{"formula": "Cr(OH)Cl2", "sg": "C2/c, monoclinic", "xc": "r²SCAN+U", "density [g/cm³]": 2.74}
{"formula": "Ga3Te2", "sg": "P-3m1, trigonal", "xc": "r²SCAN+rVV10", "formation energy [eV per atom]": -0.3}